Calculated properties

| crystal | symmetry | case | functional | remark | result |
|---|---|---|---|---|---|
| NaAg<sub>3</sub>ZrS<sub>4</sub> | P-43m | - | HSE06 | - | theoretical smallest valence-to-conduction band gap at the same k-point 2.979 eV; reciprocal of the direction-averaged inverse hole effective mass 0.759 m_e; isotropic shear modulus μ (Hill approximation) 14.10 GPa; Young's modulus (Voigt–Reuss–Hill average) 36.78 GPa; elastic stiffness coefficient c<sub>11</sub> 60.18 GPa; elastic stiffness coefficient c<sub>12</sub> 16.87 GPa |
| ScAlN2 | P-4m2 | +2% biaxial strain in the (001) plane | evGW0@r2SCAN | - | theoretical smallest valence-to-conduction band gap at the same k-point 4.531 eV |
| Sn<sub>2</sub>HfO<sub>4</sub> | P4<sub>2</sub>/mbc | - | r2SCANh | - | theoretical smallest valence-to-conduction band gap at the same k-point 2.766 eV |
| CdCN<sub>2</sub> | R-3m | +0.5% isotropic strain within the (0001) plane | HSE06 | - | theoretical smallest valence-to-conduction band gap at the same k-point 3.668 eV |
| InAl<sub>4</sub>SbAs<sub>4</sub> | R3m | -1% isotropic strain within the (11-20) plane | HSE06 | - | theoretical smallest valence-to-conduction band gap at the same k-point 1.376 eV; ΔE vs. the undeformed cell 2.231 meV atom⁻¹; average of the two in-plane principal stresses (tension taken as positive) -1.427 GPa |
| Tl<sub>2</sub>Ga<sub>2</sub>Se<sub>3</sub>Te | R3m | (0001) biaxial strain, ε<sub>∥</sub> = +2.4%, ε<sub>⊥</sub> = 0 | PBE0+SOC | - | theoretical smallest valence-to-conduction band gap at the same k-point 0.830 eV |
| RuPtO<sub>4</sub> | Cmmm | at 2 gigapascals | HSE12s+SOC | doubtful | theoretical smallest valence-to-conduction band gap at the same k-point 1.716 eV |
| TiGeSi2O8 | Immm | +1.6% biaxial strain in the (001) plane, other dimensions held | optB88-vdW | - | theoretical smallest valence-to-conduction band gap at the same k-point 1.474 eV |